Relaxed structures from a DFT study of interstitial H in amorphous Ga-Sn-Zn oxide (Ga:Sn:Zn = 1:2:4)

They can include metastable forms and reference structures, such as a clean host or a free molecule. Learned potentials proposed many of the starting structures, and made any amorphous part.

A periodic cell (Ga10HO95Sn20Zn40, charge +1), relaxed in HSE06:
166
Lattice="12.6092 0 0 0 12.6092 0 0 0 12.6092" pbc="T T T"
O 1.714 6.315 0.005
Zn 3.518 9.446 0.171
O 3.679 11.339 0.322
Zn 7.068 4.121 0.386
Sn 8.526 6.794 0.357
O 12.467 9.509 0.393
O 9.398 10.032 0.442
O 8.22 0.575 0.521
Zn 6.39 12.277 0.632
Zn 9.706 11.922 0.683
O 7.118 8.21 0.889
Zn 10.779 3.232 1.071
O 4.616 6.401 1.133
Ga 2.267 12.175 1.111
O 12.226 1.577 1.335
O 12.354 4.389 1.284
Ga 2.83 6.557 1.475
O 3.031 3.863 1.626
O 2.548 8.522 1.642
Sn 4.448 2.346 1.663
Sn 1.216 2.852 1.697
O 6.376 2.974 1.691
O 7.875 5.437 1.743
Ga 11.317 6.053 1.726
O 2.554 1.255 1.758
O 5.189 0.514 1.934
O 9.714 7.378 1.955
O 6.303 10.736 2.021
Zn 7.873 1.743 2.155
O 0.025 7.237 2.197
Sn 0.55 9.23 2.24
Zn 10.002 9.327 2.19
Zn 6 5.905 2.332
O 1.445 11.072 2.33
O 9.695 2.475 2.483
Ga 6.739 8.925 2.649
O 9.923 11.969 2.645
Zn 10.965 1.003 2.793
O 10.573 5.226 3.185
O 2.4 5.947 3.169
Zn 3.307 9.364 3.345
O 8.382 9.66 3.297
O 11.545 9.663 3.329
O 5.024 8.536 3.471
Sn 5.539 11.947 3.518
O 7.428 0.448 3.63
O 4.225 2.7 3.636
O 1.295 3.266 3.597
Ga 3.09 4.268 3.609
Sn 8.866 6.222 3.568
O 7.1 7.221 3.624
Ga 8.467 11.5 3.775
H 2.726 1.06 3.926
O 5.034 5.315 3.927
Zn 0.855 6.707 3.934
O 12.283 0.384 4.037
O 3.72 11.156 3.969
Zn 1.3 11.876 4.04
O 1.507 8.821 4.093
Zn 9.996 3.579 4.155
Zn 11.267 11.327 4.313
O 8.336 4.55 4.542
O 2.419 0.861 4.833
Zn 0.523 1.97 4.794
Sn 5.1 7.122 4.895
O 6.673 10.937 4.919
O 9.76 7.392 5.007
Zn 6.517 4.481 5.065
Zn 8.993 9.146 5.125
O 5.154 0.565 5.181
O 11.4 2.819 5.205
O 9.568 11.078 5.253
Zn 7.031 1.213 5.516
O 3.004 3.907 5.495
Sn 4.074 2.258 5.603
O 12.584 7.077 5.613
O 0.401 10.994 5.575
O 3.22 7.036 5.701
Sn 0.476 9.028 5.817
Zn 3.612 11.944 5.75
O 5.934 2.927 6.08
O 6.234 6.081 6.201
Zn 2.473 5.41 6.423
O 5.295 8.491 6.472
O 8.541 1.181 6.581
O 7.884 8.907 6.645
O 10.582 4.982 6.715
Sn 10.755 6.992 6.69
Sn 6.337 10.232 6.767
Zn 9.188 12.006 6.918
Sn 11.903 3.421 6.972
O 0.575 1.827 7.086
O 11.469 8.932 7.102
Zn 0.094 12.167 7.129
O 4.556 11.154 7.178
O 0.687 4.823 7.337
Zn 3.444 8.018 7.309
O 3.595 1.568 7.429
O 1.537 9.043 7.533
Sn 6.995 7.301 7.565
O 8.88 6.597 7.724
O 10.933 12.201 7.807
Zn 6.189 2.969 7.963
Ga 9.305 4.78 8.05
O 7.566 11.334 7.98
O 1.842 12.118 7.978
O 3.168 5.614 8.248
Zn 8.957 1.85 8.303
Zn 4.657 0.157 8.44
O 10.636 3.018 8.437
O 7.95 3.626 8.406
Zn 2.894 10.552 8.505
Sn 1.857 1.43 8.645
O 11.411 6.933 8.671
O 6.587 8.898 8.8
O 6.205 1.23 9.022
O 6.335 6.066 9.023
Sn 12.572 8.621 8.951
O 3.801 8.761 9.008
Sn 1.348 5.229 9.15
Zn 8.244 9.838 9.239
Ga 4.65 5.4 9.317
O 1.874 3.335 9.546
O 5.183 3.652 9.549
O 1.405 7.19 9.575
O 12.588 10.487 9.728
O 4.383 11.18 9.738
Sn 10.941 11.989 9.76
O 9.105 0.594 9.866
O 12.55 0.952 9.913
O 9.917 10.267 9.939
Zn 7.254 12.276 9.858
O 9.569 4.99 9.956
O 3.256 1.094 10.127
Zn 7.504 4.8 10.148
Ga 5.376 9.62 10.055
Zn 10.987 3.496 10.256
Ga 3.057 7.823 10.417
O 12.34 5.016 10.477
Sn 10.691 6.48 10.615
Sn 5.711 2.147 10.792
O 3.899 6.202 10.773
O 6.98 10.49 10.811
O 11.849 8.081 10.912
Zn 2.781 2.711 11.202
O 7.451 3.012 11.339
O 9.166 7.714 11.274
Zn 3.946 12.229 11.274
O 2.097 9.096 11.377
O 5.892 0.294 11.476
O 4.79 8.637 11.518
Zn 0.744 10.597 11.542
Zn 8.878 1.582 11.582
Zn 10.472 9.367 11.603
O 10.699 2.474 11.833
O 11.039 12.245 11.799
Sn 12.411 1.151 11.933
O 7.067 5.758 11.863
Zn 5.371 6.814 12.033
O 4.416 2.665 12.217
O 1.136 2.796 12.21
Zn 0.638 4.8 12.213
Zn 0.729 7.893 12.219
O 1.226 12.353 12.2
Zn 7.596 9.699 12.389
O 10.437 5.796 12.604

A periodic cell (Ga10HO95Sn20Zn40, charge -1), relaxed in r2SCAN:
166
Lattice="12.6092 0 0 0 12.6092 0 0 0 12.6092" pbc="T T T"
Zn 3.545 9.46 0.184
Zn 7.093 4.137 0.312
Sn 8.52 6.84 0.292
O 3.697 11.352 0.306
O 12.526 9.588 0.354
O 9.357 10.084 0.372
O 8.254 0.71 0.482
Zn 6.46 12.386 0.581
Zn 9.671 11.974 0.658
O 7.071 8.166 0.812
Zn 10.744 3.264 1.047
O 4.625 6.394 1.126
Ga 2.324 12.203 1.135
O 12.323 4.428 1.243
O 12.179 1.625 1.324
Ga 2.834 6.586 1.459
O 2.561 1.327 1.631
Sn 4.443 2.418 1.612
O 3.001 3.934 1.574
O 2.557 8.534 1.597
O 6.475 10.689 1.638
Sn 1.198 2.893 1.679
O 6.366 3.136 1.707
O 7.899 5.464 1.711
Ga 11.285 6.081 1.689
O 5.239 0.616 1.807
O 9.701 7.431 1.913
O 0.005 7.251 2.119
Zn 9.954 9.405 2.119
Zn 7.804 1.807 2.171
Sn 0.557 9.253 2.201
Zn 6.005 5.777 2.287
O 9.65 2.549 2.473
O 1.757 11.033 2.489
Ga 6.706 8.945 2.558
O 9.825 12.027 2.616
Zn 10.877 1.049 2.784
O 2.376 5.974 3.148
O 10.565 5.268 3.179
O 11.513 9.781 3.167
O 8.338 9.678 3.25
O 4.97 8.678 3.399
Zn 3.261 9.63 3.379
Sn 8.84 6.27 3.539
Sn 5.261 11.899 3.458
O 7.321 0.5 3.567
O 4.229 2.758 3.582
O 1.27 3.319 3.579
Ga 3.086 4.306 3.594
O 7.038 7.256 3.59
Ga 8.351 11.546 3.762
O 4.996 5.354 3.901
Zn 0.818 6.739 3.895
O 12.242 0.428 3.955
O 1.426 8.727 3.971
Zn 1.325 12.065 4.049
Zn 9.984 3.625 4.161
Zn 11.259 11.345 4.287
O 8.304 4.604 4.553
Zn 0.6 1.958 4.767
Sn 5.09 7.207 4.812
O 6.722 11.02 4.889
O 9.813 7.449 4.95
O 2.307 0.81 5.06
Zn 6.453 4.48 5.052
Zn 9.015 9.192 5.059
O 5.026 0.482 5.215
O 11.422 2.814 5.154
O 9.553 11.114 5.204
O 2.945 10.2 5.397
Zn 6.902 1.152 5.457
Sn 3.915 2.147 5.495
O 2.96 3.903 5.476
O 0.317 11.04 5.516
O 0.102 7.117 5.652
O 3.204 7.078 5.676
Sn 0.757 9.113 5.831
H 3.732 9.758 5.769
O 5.831 2.904 5.976
O 6.188 6.136 6.166
Zn 3.231 12.044 6.159
Zn 2.436 5.442 6.349
O 5.24 8.611 6.377
O 8.463 1.197 6.501
O 10.624 5.026 6.639
Sn 10.852 7.06 6.632
O 7.886 8.92 6.562
Sn 6.39 10.309 6.733
Sn 11.915 3.433 6.929
Zn 9.206 12.055 6.867
Zn 0.118 12.26 7.045
O 0.554 1.825 7.139
O 11.597 8.987 7.075
O 0.715 4.828 7.324
O 4.669 11.231 7.262
Zn 3.51 7.889 7.37
O 3.62 1.623 7.484
Sn 7.032 7.329 7.517
O 8.922 6.633 7.665
O 1.616 9.072 7.661
Zn 6.134 2.99 7.833
O 10.956 12.27 7.752
O 1.912 12.115 7.908
Ga 9.315 4.803 7.956
O 7.656 11.355 7.987
Zn 8.874 1.872 8.225
O 3.195 5.721 8.182
O 7.915 3.676 8.287
Zn 4.735 0.181 8.441
O 10.591 3.037 8.367
Zn 2.938 10.499 8.537
O 11.452 6.953 8.641
Sn 1.897 1.456 8.663
O 6.621 8.926 8.76
Sn 12.579 8.68 8.949
O 6.268 1.277 8.956
O 6.361 6.111 8.994
O 3.896 8.704 9.021
Sn 1.376 5.268 9.138
Ga 4.671 5.442 9.273
Zn 8.26 9.838 9.275
O 5.183 3.685 9.44
O 1.945 3.393 9.549
O 1.419 7.206 9.629
O 0.02 10.573 9.713
Sn 10.967 12.021 9.71
O 9.121 0.643 9.807
O 9.975 10.264 9.85
O 4.353 11.166 9.782
Zn 7.287 12.293 9.829
O 0.01 0.982 9.903
O 9.567 5.001 9.881
Zn 7.52 4.825 10.069
Ga 5.411 9.628 10.051
O 3.285 1.135 10.18
Zn 10.968 3.508 10.187
O 12.328 5.021 10.444
Ga 3.094 7.824 10.446
Sn 10.701 6.496 10.56
Sn 5.712 2.2 10.711
O 3.934 6.187 10.768
O 7.005 10.506 10.791
O 11.841 8.134 10.904
Zn 2.801 2.788 11.228
O 9.165 7.726 11.172
O 7.473 3.06 11.255
O 2.125 9.141 11.34
Zn 3.984 12.263 11.291
O 5.925 0.344 11.405
Zn 8.9 1.636 11.515
O 4.805 8.644 11.526
Zn 10.393 9.383 11.55
Zn 0.792 10.642 11.509
O 10.706 2.528 11.789
O 7.082 5.763 11.8
O 11.011 12.296 11.758
Sn 12.409 1.182 11.93
Zn 5.415 6.842 12.05
O 1.123 2.84 12.177
O 4.473 2.812 12.16
Zn 0.633 4.842 12.184
Zn 0.741 7.935 12.193
O 1.192 12.355 12.281
O 10.413 5.814 12.559
O 1.73 6.348 12.565
Zn 7.399 9.916 12.579

A periodic cell (Ga10HO95Sn20Zn40, charge -1), relaxed in HSE06:
166
Lattice="12.6092 0 0 0 12.6092 0 0 0 12.6092" pbc="T T T"
Zn 3.54 9.458 0.168
Zn 7.098 4.154 0.338
Sn 8.535 6.83 0.302
O 3.67 11.35 0.296
O 12.556 9.575 0.366
O 9.368 10.065 0.366
O 8.257 0.694 0.48
Zn 6.444 12.392 0.6
Zn 9.661 11.952 0.664
O 7.083 8.142 0.804
Zn 10.76 3.244 1.043
O 4.622 6.384 1.122
Ga 2.305 12.192 1.132
O 12.327 4.412 1.245
O 12.18 1.608 1.308
Ga 2.837 6.592 1.461
O 2.556 1.312 1.623
Sn 4.441 2.409 1.614
Sn 1.198 2.861 1.649
O 2.989 3.901 1.557
O 2.554 8.534 1.601
O 6.486 10.662 1.574
O 6.364 3.095 1.677
O 7.899 5.474 1.721
Ga 11.295 6.077 1.696
O 5.22 0.612 1.83
O 9.7 7.425 1.918
O 0.006 7.253 2.126
Zn 9.948 9.397 2.123
Zn 7.819 1.797 2.164
Sn 0.568 9.247 2.208
Zn 6.008 5.857 2.314
O 9.664 2.549 2.478
Ga 6.707 8.962 2.531
O 1.747 11.032 2.492
O 9.828 12.029 2.623
Zn 10.888 1.043 2.785
O 2.376 5.955 3.138
O 11.523 9.781 3.148
O 10.56 5.286 3.182
O 8.325 9.697 3.247
O 4.977 8.664 3.365
Zn 3.274 9.643 3.379
O 1.252 3.296 3.537
Sn 8.844 6.283 3.543
Sn 5.259 11.917 3.487
O 7.329 0.5 3.564
O 4.226 2.785 3.575
Ga 3.022 4.27 3.571
O 7.065 7.285 3.589
Ga 8.357 11.553 3.772
O 5.028 5.404 3.933
Zn 0.832 6.749 3.897
O 12.241 0.423 3.969
O 1.421 8.735 3.987
Zn 1.323 12.055 4.065
Zn 9.988 3.643 4.157
Zn 11.252 11.334 4.272
O 8.306 4.633 4.564
Zn 0.601 1.958 4.763
Sn 5.093 7.248 4.819
O 6.739 11.06 4.92
O 2.319 0.82 5.046
O 9.793 7.451 4.978
Zn 6.451 4.529 5.08
Zn 8.965 9.186 5.062
O 5.037 0.519 5.204
O 11.438 2.846 5.161
O 9.552 11.101 5.205
O 2.954 10.243 5.37
Zn 6.911 1.169 5.452
Sn 3.923 2.161 5.487
O 2.91 3.871 5.451
O 0.295 11.025 5.522
O 0.074 7.138 5.639
O 3.223 7.056 5.685
H 3.75 9.801 5.724
Sn 0.721 9.111 5.829
O 5.82 2.939 5.997
O 6.179 6.218 6.196
Zn 3.226 12.066 6.168
O 5.138 8.73 6.287
Zn 2.535 5.408 6.385
O 8.457 1.191 6.518
Sn 10.857 7.062 6.636
O 7.82 8.902 6.553
O 10.638 5.041 6.657
Sn 6.358 10.318 6.727
Sn 11.931 3.453 6.927
Zn 9.194 12.043 6.863
O 0.538 1.835 7.147
O 11.594 8.972 7.093
Zn 0.096 12.241 7.055
O 0.723 4.831 7.326
Zn 3.5 7.973 7.322
O 4.671 11.278 7.276
O 3.591 1.63 7.464
Sn 7.075 7.313 7.563
O 1.603 9.075 7.637
O 8.945 6.634 7.689
O 10.94 12.262 7.769
Zn 6.162 2.985 7.855
O 1.893 12.123 7.906
Ga 9.347 4.803 7.981
O 7.637 11.333 7.975
Zn 8.915 1.878 8.223
O 3.205 5.659 8.221
O 7.946 3.678 8.297
O 10.62 3.059 8.366
Zn 4.698 0.217 8.471
Zn 2.938 10.521 8.538
Sn 1.878 1.457 8.642
O 11.448 6.957 8.649
O 6.598 8.9 8.751
Sn 12.589 8.66 8.947
O 6.255 1.282 8.982
O 6.381 6.083 9.002
O 3.886 8.711 9.006
Sn 1.38 5.254 9.131
Ga 4.688 5.429 9.297
Zn 8.241 9.847 9.258
O 1.911 3.375 9.544
O 5.205 3.676 9.474
O 1.428 7.192 9.596
O 0.003 10.541 9.71
Sn 10.957 12.011 9.715
O 9.12 0.637 9.804
O 9.958 10.272 9.849
O 4.349 11.158 9.789
Zn 7.28 12.294 9.816
O 12.597 0.956 9.904
O 9.595 5.004 9.896
Ga 5.404 9.627 10.045
O 3.243 1.101 10.143
Zn 7.546 4.817 10.091
Zn 11.001 3.512 10.193
O 12.349 5.031 10.447
Ga 3.098 7.818 10.422
Sn 10.721 6.494 10.572
Sn 5.745 2.205 10.741
O 3.952 6.203 10.769
O 7.002 10.498 10.767
O 11.854 8.123 10.902
Zn 2.791 2.741 11.207
O 9.182 7.702 11.184
O 7.488 3.058 11.278
O 2.129 9.123 11.323
Zn 3.994 12.266 11.289
O 5.925 0.348 11.412
Zn 8.914 1.62 11.518
O 4.808 8.647 11.516
Zn 10.386 9.372 11.527
Zn 0.787 10.625 11.504
O 10.999 12.293 11.749
O 10.717 2.516 11.783
O 7.101 5.764 11.814
Sn 12.4 1.162 11.92
Zn 5.426 6.854 12.059
O 1.113 2.817 12.165
O 4.456 2.755 12.155
Zn 0.64 4.834 12.196
Zn 0.757 7.931 12.197
O 1.17 12.343 12.284
O 10.431 5.824 12.567
O 1.733 6.339 12.575
Zn 7.41 9.892 12.553

A periodic cell (Ga10HO95Sn20Zn40, charge -1), relaxed in r2SCAN:
166
Lattice="12.6092 0 0 0 12.6092 0 0 0 12.6092" pbc="T T T"
O 10.438 5.78 0.003
O 3.613 11.421 0.168
Zn 6.997 4.104 0.333
Zn 3.674 9.47 0.259
Sn 8.516 6.787 0.357
O 12.408 9.506 0.424
O 8.215 0.638 0.535
O 9.373 10.011 0.474
Zn 6.429 12.323 0.59
Zn 9.649 11.921 0.71
O 7.097 8.195 0.92
Ga 2.232 12.201 1.036
Zn 10.702 3.281 1.135
O 4.584 6.385 1.138
O 12.323 4.393 1.315
O 12.168 1.597 1.375
Ga 2.774 6.479 1.463
H 4.64 9.535 1.549
O 2.544 1.305 1.6
Sn 4.417 2.354 1.619
O 2.986 3.91 1.608
O 2.362 8.396 1.619
Sn 1.179 2.865 1.715
O 6.359 3 1.699
O 7.87 5.394 1.724
Ga 11.31 6.054 1.766
O 5.184 0.513 1.864
O 9.714 7.356 1.969
O 6.598 10.848 2.037
Zn 7.847 1.782 2.183
Zn 10.034 9.312 2.207
Zn 5.989 5.867 2.317
O 12.583 7.234 2.296
Sn 0.548 9.238 2.288
O 1.436 11.112 2.294
O 9.666 2.468 2.547
O 9.903 11.951 2.649
Ga 6.766 8.898 2.698
Zn 10.931 0.996 2.829
Zn 3.5 9.411 2.951
O 10.548 5.155 3.187
O 2.398 5.929 3.196
O 8.432 9.571 3.341
O 11.538 9.675 3.404
Sn 5.565 11.974 3.472
O 7.441 0.483 3.645
O 4.239 2.704 3.583
O 1.306 3.24 3.628
Ga 3.089 4.253 3.623
Sn 8.857 6.169 3.581
O 7.093 7.142 3.621
O 5.109 8.581 3.631
Ga 8.435 11.454 3.745
O 3.75 11.144 3.827
O 5.006 5.289 3.916
O 12.317 0.394 3.99
Zn 0.937 6.786 3.996
Zn 1.45 12.015 3.984
O 1.542 8.852 4.114
Zn 10.014 3.533 4.237
Zn 11.324 11.37 4.366
O 8.329 4.49 4.579
Zn 0.647 1.893 4.845
Sn 5.078 7.078 4.937
O 6.707 10.905 4.866
Zn 6.48 4.416 5.02
O 9.797 7.357 4.998
O 2.38 0.75 5.139
Zn 9.116 9.145 5.148
O 5.172 0.481 5.178
O 11.463 2.755 5.221
O 9.585 11.09 5.246
Zn 7.027 1.241 5.495
Sn 3.958 2.1 5.486
O 3.007 3.856 5.511
O 0.454 11.086 5.604
Zn 3.549 11.831 5.639
O 3.187 7.007 5.719
O 0.029 7.101 5.673
Sn 0.485 9.104 5.812
O 5.867 2.864 5.981
O 6.23 5.996 6.218
Zn 2.441 5.365 6.407
O 8.55 1.195 6.556
O 5.315 8.411 6.559
O 7.908 8.87 6.593
O 10.596 4.962 6.681
Sn 10.793 6.982 6.691
Sn 6.364 10.193 6.715
Zn 9.214 12.027 6.908
Sn 11.913 3.398 6.995
O 11.45 8.965 7.101
O 4.532 11.09 7.074
O 0.622 1.843 7.19
Zn 0.172 12.254 7.181
O 0.7 4.818 7.365
Zn 3.39 7.955 7.357
O 3.771 1.633 7.478
Sn 7.004 7.278 7.553
O 1.54 9.098 7.555
O 8.898 6.577 7.726
O 10.96 12.189 7.795
Zn 6.091 3.008 7.851
Ga 9.306 4.742 8.028
O 7.554 11.341 7.957
Zn 4.85 0.087 8.23
O 3.161 5.714 8.217
O 1.856 12.187 8.187
Zn 8.813 1.85 8.312
O 7.876 3.651 8.341
O 10.554 3.021 8.408
Zn 2.916 10.576 8.48
Sn 2.08 1.54 8.61
O 11.442 6.925 8.67
O 6.647 8.909 8.799
O 6.257 1.25 8.938
Sn 12.556 8.664 8.966
O 3.791 8.803 9.007
O 6.324 6.109 9.06
Sn 1.356 5.287 9.182
Ga 4.631 5.443 9.306
Zn 8.26 9.856 9.273
O 5.131 3.683 9.44
O 1.949 3.395 9.579
O 1.416 7.251 9.612
O 4.497 11.233 9.632
O 12.591 10.518 9.771
Sn 10.916 12.039 9.775
O 9.055 0.616 9.867
O 9.544 4.964 9.948
Zn 7.236 12.283 9.89
O 12.292 1.06 9.976
Ga 5.412 9.625 10.019
O 9.931 10.27 9.951
Zn 7.482 4.792 10.121
O 3.404 1.248 10.2
Zn 10.967 3.405 10.238
O 12.304 4.982 10.445
Ga 3.085 7.88 10.465
Sn 10.68 6.463 10.613
Sn 5.59 2.152 10.68
O 3.851 6.191 10.781
O 11.846 8.079 10.931
O 6.986 10.495 10.853
Zn 3.973 12.243 11.167
Zn 2.739 2.787 11.315
O 7.363 3.026 11.265
O 9.16 7.711 11.266
O 5.923 0.329 11.433
O 4.803 8.604 11.438
O 2.147 9.125 11.483
Zn 8.799 1.635 11.576
Zn 10.476 9.377 11.641
Zn 0.753 10.582 11.58
O 10.593 2.535 11.896
O 7.039 5.759 11.85
O 10.938 12.229 11.854
Sn 12.29 1.158 11.986
Zn 5.355 6.811 12.045
O 1.054 2.812 12.207
O 4.446 2.815 12.201
Zn 0.539 4.782 12.205
O 1.132 12.377 12.163
Zn 0.744 7.912 12.274
Zn 7.526 9.758 12.497
O 1.649 6.264 12.595

A periodic cell (Ga10HO95Sn20Zn40, charge -1), relaxed in HSE06:
166
Lattice="12.6092 0 0 0 12.6092 0 0 0 12.6092" pbc="T T T"
O 10.451 5.785 0.007
O 1.656 6.263 0.002
O 3.579 11.428 0.144
Zn 3.677 9.481 0.23
Zn 6.995 4.11 0.337
Sn 8.522 6.775 0.365
O 12.435 9.505 0.439
O 8.209 0.638 0.539
O 9.377 10 0.467
Zn 6.421 12.345 0.6
Zn 9.63 11.907 0.722
O 7.112 8.188 0.916
Ga 2.215 12.199 1.034
Zn 10.71 3.277 1.138
O 4.58 6.383 1.142
O 12.328 4.385 1.319
O 12.168 1.593 1.372
Ga 2.774 6.492 1.476
H 4.677 9.527 1.514
O 2.54 1.303 1.581
Sn 4.41 2.349 1.613
O 2.976 3.889 1.595
O 2.365 8.403 1.643
Sn 1.178 2.85 1.691
O 6.347 2.982 1.679
O 7.872 5.393 1.719
Ga 11.317 6.056 1.766
O 5.171 0.514 1.877
O 9.713 7.347 1.966
O 6.599 10.854 2.052
Zn 7.853 1.783 2.185
Zn 10.033 9.303 2.201
Zn 5.992 5.903 2.332
O 12.581 7.244 2.288
Sn 0.56 9.245 2.3
O 1.452 11.113 2.313
O 9.673 2.471 2.556
Ga 6.778 8.905 2.687
O 9.896 11.958 2.656
Zn 10.933 0.992 2.83
Zn 3.556 9.431 2.904
O 10.549 5.169 3.182
O 2.384 5.914 3.195
O 8.433 9.578 3.339
O 11.541 9.686 3.376
Sn 5.581 11.976 3.47
O 7.444 0.48 3.645
O 4.232 2.72 3.568
O 1.297 3.218 3.596
Ga 3.045 4.231 3.605
Sn 8.866 6.176 3.581
O 7.122 7.152 3.608
O 5.132 8.564 3.625
Ga 8.437 11.454 3.749
O 3.791 11.133 3.825
O 5.021 5.316 3.931
O 12.301 0.396 4.014
Zn 0.93 6.806 3.992
Zn 1.422 12.016 4.004
O 1.506 8.852 4.138
Zn 10.026 3.549 4.233
Zn 11.314 11.358 4.366
O 8.338 4.508 4.573
Zn 0.645 1.9 4.848
Sn 5.08 7.088 4.943
O 6.71 10.919 4.876
Zn 6.488 4.44 5.029
O 9.791 7.352 5.014
O 2.393 0.753 5.129
Zn 9.089 9.136 5.147
O 5.179 0.498 5.155
O 11.479 2.788 5.237
O 9.577 11.083 5.248
Zn 7.034 1.251 5.486
Sn 3.972 2.105 5.46
O 2.981 3.83 5.492
O 0.429 11.074 5.626
Zn 3.574 11.843 5.617
O 3.208 6.994 5.731
O 0.009 7.111 5.679
Sn 0.471 9.1 5.83
O 5.869 2.876 5.977
O 6.244 6.033 6.214
Zn 2.493 5.341 6.424
O 5.311 8.43 6.548
O 8.539 1.185 6.572
O 7.894 8.873 6.605
O 10.608 4.977 6.711
Sn 10.792 6.987 6.7
Sn 6.356 10.192 6.703
Zn 9.209 12.021 6.907
Sn 11.923 3.415 7.006
O 11.453 8.952 7.12
O 4.539 11.099 7.065
O 0.626 1.864 7.204
Zn 0.158 12.237 7.22
Zn 3.39 7.991 7.338
O 3.786 1.635 7.444
O 0.705 4.82 7.37
Sn 7.01 7.282 7.56
O 1.529 9.099 7.557
O 8.897 6.584 7.727
O 10.943 12.182 7.823
Zn 6.115 3.002 7.855
O 7.53 11.328 7.95
Ga 9.318 4.758 8.047
Zn 4.856 0.088 8.228
O 3.161 5.678 8.238
O 1.853 12.212 8.204
Zn 8.845 1.862 8.31
O 7.897 3.657 8.346
O 10.576 3.033 8.412
Zn 2.917 10.593 8.485
Sn 2.117 1.563 8.564
O 11.425 6.938 8.685
O 6.642 8.883 8.804
O 6.247 1.254 8.948
O 6.324 6.094 9.042
Sn 12.559 8.647 8.974
O 3.782 8.809 9.002
Sn 1.357 5.277 9.176
Zn 8.248 9.863 9.25
Ga 4.637 5.434 9.314
O 5.138 3.678 9.445
O 1.935 3.383 9.565
O 1.415 7.235 9.593
O 4.503 11.229 9.625
O 12.572 10.49 9.772
Sn 10.881 12.045 9.795
O 9.04 0.617 9.872
Zn 7.226 12.286 9.893
O 12.217 1.051 10.003
O 9.56 4.972 9.957
Ga 5.41 9.62 10.007
O 9.908 10.286 9.961
Zn 7.489 4.795 10.127
O 3.404 1.247 10.164
Zn 10.994 3.398 10.246
O 12.321 4.987 10.446
Ga 3.085 7.875 10.452
Sn 10.69 6.46 10.626
Sn 5.59 2.156 10.682
O 3.858 6.198 10.774
O 6.98 10.49 10.838
O 11.852 8.065 10.939
Zn 3.984 12.252 11.153
Zn 2.717 2.745 11.303
O 7.349 3.027 11.269
O 9.171 7.694 11.285
O 5.919 0.339 11.431
O 4.804 8.602 11.421
O 2.146 9.109 11.47
Zn 8.793 1.637 11.582
Zn 10.478 9.372 11.628
Zn 0.747 10.572 11.575
O 10.584 2.534 11.905
O 7.046 5.767 11.854
O 10.913 12.224 11.868
Sn 12.262 1.142 11.996
Zn 5.349 6.813 12.05
O 1.034 2.798 12.198
O 4.427 2.773 12.194
Zn 0.545 4.784 12.215
O 1.098 12.371 12.176
Zn 0.754 7.913 12.288
Zn 7.554 9.716 12.453
